{"compound": "In₃Al₃P₅Bi", "space_group": "P3m1, #156", "method": "GGA-PBEsol", "remark": "without LO-TO splitting", "highest optical phonon frequency at Γ [1/cm]": 430}
{"compound": "HfZn₂Ga", "space_group": "F222, #22", "method": "r²SCAN", "remark": "doubtful: the cell and its end members may not have kept one structure", "formation energy referenced to the I4/mmm phases of HfGa₃ and HfZn₃ [meV per atom]": 86.48}
{"compound": "LuAlO₃ (LuAP)", "space_group": "P2₁/m, #11", "method": "r²SCAN", "θ_D from the mean sound velocity [K]": 474.9}
{"compound": "ordered Sn₀.₅Ge₀.₂₅Si₀.₂₅", "space_group": "R3m, #160", "system": "+1.5% isotropic strain within the (0001) plane", "method": "HSE", "computed energy gap [eV]": 0.2}
{"compound": "GaBr2I", "space_group": "P63/mmc", "system": "-1.5% biaxial strain in the (11-20) plane", "method": "PET-OMat-S (machine-learned potential)", "elastic strain energy [meV per atom]": 1.218, "avg. in-plane stress (+ = tension) [GPa]": -0.274}
{"compound": "GaAlPAs", "space_group": "R3m, #160", "method": "r²SCAN", "Voigt–Reuss–Hill shear modulus [GPa]": 49.97, "Young's modulus E in the Hill approximation [GPa]": 124.4, "C11 [GPa]": 156.5, "C12 [GPa]": 48.05, "C13 [GPa]": 38.85}
{"compound": "HfNiSi", "space_group": "I4/mmm", "method": "PBEsol+DMFT", "long-time d-shell moment in the paramagnet (maximum over sites) [μ_B]": 0.093, "largest equal-time local magnetic moment of any d shell [μ_B]": 1.010, "ratio of the quasiparticle effective mass to the band mass": 1.207}
{"compound": "LaAuGa2", "space_group": "R-3m", "method": "GGA-PBEsol", "direction-averaged ρλ [10⁻¹⁶ Ω m²]": 14.60, "ρλ perpendicular to the c-axis [10⁻¹⁶ Ω m²]": 12.59, "c-axis resistivity–mean free path product [10⁻¹⁶ Ω m²]": 21.44, "Poisson's ratio (Hill)": 0.299, "aggregate compressional wave velocity V_P [km/s]": 3.830, "speed of sound (shear waves, polycrystal) [km/s]": 2.052}
{"compound": "ZrCu₂Ga", "space_group": "P6₃/mmc, #194", "method": "MACE-MPA-0 (machine-learned potential)", "ΔE_f [eV atom⁻¹]": -0.3}
{"compound": "Ti₃Ru", "space_group": "Pm3̄n, #223", "method": "GGA-PBEsol", "near-Fermi-level density of states (DOS, window half-width ≈ 0.2 eV) [states/eV per atom]": 1.422}
{"compound": "PtTiGa", "space_group": "P63/mmc", "method": "r²SCAN", "near-Fermi-level density of states (DOS, window half-width ≈ 0.2 eV) [states/eV per atom]": 0.954}
{"compound": "AgInC₄N₄", "space_group": "P4̄3m, #215", "method": "r²SCAN", "lowest zone-centre optic mode frequency (negative when imaginary) [1/cm]": 24.05, "average ε_∞": 2.176, "polarization-averaged long-wavelength refractive index": 1.475, "birefringence n_∥ − n_⊥ relative to the optic axis": 0.000}
{"compound": "In5AlAs2Sb4", "space_group": "P3m1", "system": "+2% biaxial strain in the (0001) plane", "method": "SCAN+rVV10", "volume [Å^3/atom]": 32}
{"compound": "LaZnGa₂", "space_group": "P4/mmm, #123", "method": "SevenNet-0 (machine-learned potential)", "ΔE_f [eV atom⁻¹]": -0.4}
{"compound": "PdPt₇Ge₂", "space_group": "Cm, #8", "method": "r²SCAN", "ΔE_f [eV atom⁻¹]": -0.3}
{"compound": "SrCo₂Sn₂", "space_group": "I4/mmm, #139", "method": "SevenNet-0 (machine-learned potential)", "remark": "doubtful: it relaxed to a cell whose proportions differ from the given one's by over 8%", "ΔE_f [eV atom⁻¹]": -0.2}
{"compound": "Ca₂LaTaO₆", "space_group": "R3̄, #148", "method": "SevenNet-0 (machine-learned potential)", "volume [Å^3/atom]": 15}
{"compound": "Ca3Cd2Cu2As4", "space_group": "P-3m1", "method": "GGA-PBEsol", "compression modulus [GPa]": 63}
{"compound": "KSrRhF6", "space_group": "P312", "system": "+1.5% biaxial strain in the (11-20) plane", "method": "r²SCAN+D3(BJ)-ATM", "remark": "without LO-TO splitting", "highest optical phonon frequency at Γ [1/cm]": 528}
{"compound": "Pd₂Ni", "space_group": "I4/mmm, #139", "method": "GGA-PBEsol", "lowest zone-centre optic mode frequency (negative when imaginary) [1/cm]": 132.2}
{"compound": "InPbSb", "space_group": "P63mc", "method": "OFR2", "remark": "doubtful", "near-Fermi-level density of states (DOS, window half-width ≈ 0.2 eV) [states/eV per atom]": 0.351}
{"compound": "W₂Mo", "space_group": "Cmmm, #65", "method": "HSE", "ΔE_f [eV atom⁻¹]": 0.0}
{"compound": "Lu₆CoRhNi₄", "space_group": "I4/mmm, #139", "method": "vdW-DF-cx", "remark": "doubtful: it includes the strain energy of another functional's geometry", "ΔE_f [eV atom⁻¹]": -0.5}
{"compound": "ordered Cd₀.₅Zn₀.₅Se", "space_group": "Pmc2₁, #26", "method": "DFT-LDA", "ΔE_f [eV atom⁻¹]": -0.6}